## Ru(0001), with a full layer of H in fcc hollows, Hf atom (in C11H24HfN3, which has no bond to the surface; bonded to 3 N and 5 C) of reacted HfCp(NMe2)3 (turned into C11H24HfN3 (with H from the slab, with no bond to the surface)), coverage 0.99 per nm²
RPBE ΔSCF on r2SCAN+rVV10 geometries results
remark: not checked against measurements; other products may be lower; the hole is probably overscreened in this small cell; a charge-transfer final state, so the main line may lie higher; less sure for a transition metal in a compound
core-level Hf 4f7/2 binding-energy shift (relative to Hf bonded to 3 N and 5 C in gaseous HfCp(NMe2)3, after adding the adsorbate-free surface's work function): 1.01 eV

## hydroxylated α-cristobalite SiO<sub>2</sub>(101) (single silanols, 4.9 OH/nm²), Hf atom (in C12H29HfO4; bonded to 4 O, and to 2 O of the surface) of reacted Hf(OiPr)4 (turned into C12H29HfO4 (with H from the slab, on O)), at a coverage of 0.61/nm²
HSE06 ΔSCF on r2SCAN+rVV10 geometries results
remark: not checked against measurements; other products may be lower; less sure for a transition metal in a compound
core-level Hf 4f7/2 binding-energy shift (relative to Hf bonded to 4 O in gaseous Hf(OiPr)4): 0.24 eV

## OH-terminated m-HfO<sub>2</sub>(-111) (terminal OH: 2.3 nm⁻², bridging OH: 2.3 nm⁻²), surface Hf atom (bonded to 6 O, and to Cl of the adsorbate; 1.6 Å below the adsorbate-free surface's top heavy atom; one of 3 alike) beside reacted SiCl4 (split into Cl3Si (on Hf and O) and Cl (on Hf)), at a coverage of 0.76/nm²
HSE06 ΔSCF on r2SCAN+rVV10 geometries results
remark: its lab check passed, but had no case like this; other products may be lower; less sure for a transition metal in a compound
Hf 4f7/2 relative binding energy (substrate line set to zero): 0.35 eV

## GaN(10-10) fully covered with Ga-NH<sub>2</sub> and N-H groups (one NH<sub>2</sub> per top Ga, one H per top N), Hf atom (in Cl3Hf; bonded to 3 Cl, and to 2 N of the surface) of the adsorbed product of the step N-H* + HfCl4 → N-HfCl3* + HCl, at a coverage of 1.01/nm²
PBEsol ΔSCF on r2SCAN+rVV10 geometries results
remark: not checked against measurements; the product may have lower forms; less sure for a transition metal in a compound
Hf 4f7/2 XPS peak shift in binding energy, referenced to Hf with 4 bonded Cl neighbours in HfCl<sub>4</sub> vapour: -3.74 eV